Calculated properties

Q: What does r2SCAN+rVV10 give for a free-standing (111) film of 5 cation layers cut from polar orthorhombic (Pca21) ZrO2 (polar axis c, with 1 × (3 O replaced by 2 N) on each face per 46 Å² cell) (remark: not checked against measurements)?
A: The parent bulk phase energy with the monoclinic (P21/c) bulk set to zero is 34.8 meV per cation.

Task: estimate the r2SCAN on r2SCAN+rVV10 geometries result for a free-standing (001) film of 6 cation layers cut from polar orthorhombic (Pca21) HfO2 (polar axis c, with 1 HF taken up on each face per 26 Å² cell, faces named by its polarization as cut) (remark: not checked against measurements).
Answer: parent bulk phase energy with the monoclinic (P21/c) bulk set to zero 61.7 meV per cation

Q: What does one-shot HSE06 on r2SCAN+rVV10 orbitals and geometries give for a free-standing (101) film of 5 cation layers cut from tetragonal (P42/nmc) Hf0.5Zr0.5O2 (indexed on a 3.6 × 3.6 × 5.2 Å cell, Hf and Zr in alternate planes, with 3 H2O taken up on each face per 45 Å² cell) (remark: not checked against measurements)?
A: The parent bulk phase energy with the monoclinic (P21/c) bulk set to zero is 125.9 meV per cation.